First-principles data

Crystal; Symmetry; System; Functional; Remark; Result
tetragonal Ag2 Cu1 Se4 Sn1; I-4; cobalt-on-copper substitution, 1 in 4; r2SCAN; -; energy of substitution -0.34 eV
dhcp FeH; P63/mmc; (11-20) surface, 5.2 Å film; PBEsol; -; net magnetization 1.14 μB per atom
tetragonal Ba1 Mn2 O5 Sr1; P4/mmm; nickel-on-manganese substitution, 1 in 8; r2SCAN; not the ground state; "electronic density of states near the Fermi level (within about 0.4 eV) 0.182 states/eV per atom; DOS spin polarization near E_F 75.40 %; net magnetic moment of the simulation cell (spin only) 28.99 Bohr magnetons; maximum spin magnetic moment on a single atom 3.402 Bohr magnetons"
BiSbSSe2; P2/m; -; rVV10; -; K_0 39 GPa
tetragonal C2 Nb1 Ta1; I41/amd; -; r²SCAN+SOC; -; electronic density of states near the Fermi level (within about 0.2 eV) 0.332 states/eV per atom
tetragonal Ge1 Hf1 Ti1; I4/mmm; (001) facet, 22.1 Å film; r2SCAN; -; work function 3.29 eV
hexagonal Hf1 N6 Nb4 Ta1; P-6m2; -; PBEsol; -; "electronic density of states near the Fermi level (within about 0.4 eV) 0.241 states/eV per atom; G_VRH 203.9 GPa; Young's modulus (Voigt–Reuss–Hill average) 508.0 GPa; C11 611.7 GPa; C12 212.3 GPa; C13 172.5 GPa"
tetragonal Cu1 F5 Rb2; P4/mmm; -; r²SCAN+D3(BJ)-ATM; -; maximum spin magnetic moment on a single atom 1.156 Bohr magnetons
CdC4N2H4Cl2; C2/m; (100) surface, 17.3 Å film; PET-OMat-S (machine-learned potential); -; surface energy γ 0.06 J/m2
rhombohedral Al3 Co3 Ga1; R-3m; neutral cobalt vacancy, 28-atom cell; PBEsol; -; "electronic density of states near the Fermi level (within about 0.4 eV) 0.501 states/eV per atom; DOS spin polarization near E_F 5.89 %; net magnetic moment of the simulation cell (spin only) 1.69 Bohr magnetons; maximum spin magnetic moment on a single atom 0.257 Bohr magnetons"
tetragonal Co2 Cu1 Ru1; I-4m2; (100) facet, 7.0 Å film; PBEsol; -; work function 4.86 eV
Sn6Se3S2; C2/m; -; WC; -; calculated VBM–CBM gap 0.00 eV
orthorhombic S3 Te1 Zn4; Amm2; phosphorus-on-tellurium substitution, 1 in 4; SevenNet-l3i5 (machine-learned potential); -; energy of substitution 0.35 eV
tetragonal Ge2 Nb2 Ta1; P4/mbm; (100) facet, 3.4 Å film; HSE06; -; work function 4.29 eV
monoclinic Ru2 Si1; C2/m; -; r2SCAN; -; V/N 12.9 Å3/atom
tetragonal Fe6 Ga1 Ge1; P4/mmm; -; MACE-MPA-0 (machine-learned potential); -; V/N 12.1 Å3/atom
hexagonal Ba1 Cr1 S3; P63/mmc; -; LDA; -; "electronic density of states near the Fermi level (within about 0.4 eV) 0.613 states/eV per atom; DOS spin polarization near E_F 52.05 %; maximum spin magnetic moment on a single atom 1.685 Bohr magnetons"
cubic Au1 Sb1 Sn1; F-43m; bismuth-on-antimony substitution, 1 in 8; rev-vdW-DF2; doubtful: it includes the strain energy of another functional's geometry; energy of substitution -0.04 eV
CaCuPtO4; Imma; Ag substituting for Cu, 1 in 4; PBEsol+DMFT; -; "long-time d-shell moment in the paramagnet (maximum over sites) 0.964 Bohr magnetons; largest instantaneous d-shell moment m_inst 0.989 Bohr magnetons"
tetragonal Ag2 Bi2 O2 S1 Se1; P4mm; tin-on-bismuth substitution (site 2 of 2), 1 in 8; r²SCAN+D3(BJ); -; energy of substitution 0.38 eV
orthorhombic La1 N2 O1 Ta1; Pbcm; (010) facet, 11.2 Å film; r2SCAN; -; ionization potential 5.30 eV
monoclinic Be2 Cs1 I5; C2; neutral beryllium vacancy, 32-atom cell; HSE06; -; "calculated width of the largest electronic gap close to E_F 2.898 eV; calculated highest occupied to lowest unoccupied eigenvalue gap 1.692 eV"
TiWO5; Cm; -; PBEsol; -; V/N 13.1 Å3/atom
cubic Hf1 Mg1 Ni1 Zn1; F-43m; (110) facet, 8.9 Å film; HSE06; -; calculated VBM–CBM gap 0.00 eV